{"compound": "Cr1 F6 Ge2", "space_group": "P-1, #2", "system": "two-dimensional structure, 2L", "method": "BEEF-vdW", "net magnetic moment μ [μB/atom]": 0.44}
{"compound": "Ge1 La6 S2 Te3", "space_group": "C2/m, #12", "system": "point defect Se_Te (site 2 of 2), substitution level 1/9", "method": "DFT-LDA", "N(E) within ~0.4 eV of EF [states/eV per atom]": 0.428}
{"compound": "lacunar spinel V4GeSe8", "space_group": "F-43m", "method": "DFT (PBEsol)", "net magnetic moment μ [μB/atom]": 0.32}
{"compound": "ordered In0.25Ga0.75Se", "space_group": "Cm, #8", "system": "two-dimensional structure, number of layers: 1", "method": "r2SCAN+D3(BJ)", "calculated min. direct gap [eV]": 2.369}
{"compound": "Ta2RuNiSn2", "space_group": "I-42d", "method": "DFT (PBEsol)", "remark": "doubtful: it relaxed to a cell whose proportions differ from the given one's by over 8%", "calculated width of the largest electronic gap close to EF [eV]": 0.299, "calculated E_LUMO − E_HOMO [eV]": 0.299}
{"compound": "chalcopyrite AgInSe2", "system": "(1 1 0)-oriented surface, 10.7 Å slab", "method": "SCAN", "CBM depth below vacuum [eV]": 4.61}
{"compound": "monoclinic Sc2O3", "system": "vanadium at the Sc position (site 3 of 3), substitution level 1/12", "method": "LAK", "M_tot per cell [Bohr magnetons]": 2, "largest on-site spin moment [Bohr magnetons]": 1.806}
{"compound": "Hg2Zn5Cd3S2Te8", "space_group": "P1", "method": "DFT (r2SCAN)", "CBM effective mass [m_0]": 0.09}
{"compound": "Ta6Mo", "space_group": "I4/mmm", "method": "DFT (r2SCAN)", "length of lattice vector a [Å]": 3.269, "unit-cell parameter c [Å]": 23.10}
{"compound": "Lu2 O4 S3 Y2", "space_group": "Amm2, #38", "method": "DFT (r2SCAN)", "average bond length from Lu to its 4 closest atoms [Å]": 2.204}
{"compound": "Co1 Fe14 Ni1", "space_group": "I4/mmm, #139", "method": "DFT (PBEsol)", "ρ [g/cm3]": 8.499, "mean nearest-neighbour distance [Å]": 2.420, "length of lattice vector a [Å]": 5.598, "unit-cell parameter c [Å]": 11.22, "average bond length from Co to its 8 closest atoms [Å]": 2.415, "average bond length from Ni to its 8 closest atoms [Å]": 2.439}
{"compound": "ordered Zr0.5Ti0.5Si2", "space_group": "P-1, #2", "system": "(0 1 0)-oriented surface, 5.0 Å slab", "method": "hybrid DFT (HSE06)", "N(E) within ~0.2 eV of EF [states/eV per atom]": 0.216}
{"compound": "Mg1 Y2 Zn4", "space_group": "C2/m, #12", "method": "PET-MAD-S 1.6 (machine-learned potential)", "polycrystalline shear modulus in the Voigt-Reuss-Hill approximation [GPa]": 32.97, "Hill-averaged Young's modulus [GPa]": 83.95, "Voigt-Reuss-Hill Poisson ratio ν_VRH": 0.273, "longitudinal acoustic velocity (polycrystalline average) [km s⁻¹]": 4.375, "vt (polycrystal) [km s⁻¹]": 2.444, "Debye temperature derived from elastic moduli [K]": 298.8}
{"compound": "Mg1 Pb2 S1 Se2", "space_group": "Imm2, #44", "system": "(1 0 0)-oriented surface, 6.1 Å slab", "method": "vdW-DF3-opt2", "electron work function [eV]": 4.45}
{"compound": "ZrIr6Al5", "space_group": "Cmmm", "system": "(010) surface, 12.5 Å film", "method": "DFT (PBEsol)", "E_surf [J m⁻²]": 2.43}
{"compound": "NiAu2Sb6", "space_group": "P-31m", "system": "neutral Sb interstitial, 27-atom cell", "method": "DFT (r2SCAN)", "N(E) within ~0.4 eV of EF [states/eV per atom]": 0.482}